rhombohedral Ag3AuCaIn2Mg (R-3m, rhombohedral) by PBEsol => density of states within about 0.4 eV of the Fermi level 0.317 states/eV per atom
α-O4Sr2V, +1.5% biaxial (001) strain at constant perpendicular cell length by mBEEF => density of states within about 0.2 eV of the Fermi level 0.360 states/eV per atom, spin polarisation near the Fermi level 99.97 %, largest spin moment on one atom 1.061 μB
cubic Cs2F6GaLi (Fm-3m, cubic) by r2SCAN => calculated smallest direct gap 7.135 eV
monoclinic AsGa3In2P4 (Cm, monoclinic), uniaxial ε_[100] = +2%, ε_⊥ = 0 by MACE-MPA-0 (machine-learned potential) => energy relative to the unstrained cell 3.658 meV/atom, uniaxial stress, positive in tension 2.438 GPa